Simulation summary

[r2SCAN meta-GGA] beta1-NiZn (space group P4/mmm), (101) surface, terminated by NiZn over NiZn: surface energy γ = 1.67 J/m²
[r2SCAN meta-GGA] monoclinic SrPt₂S₄ (space group P2₁/m), (010) surface, terminated by half a plane of PtS₂ over SrPtS₂, PtS₂ and SrPtS₂: surface energy γ = 0.93 J/m²
[r2SCAN meta-GGA] cubic Pt₃In₇ (space group Im3̄m), (111) surface, terminated by In over Pt₃In₃: surface energy γ = 0.86 J/m²
[r²SCAN+rVV10] trigonal Ba₃TeS₂ (space group P3̄m1), (101̄0) surface, terminated by half a plane of BaTe over BaS: surface energy γ = 0.80 J/m²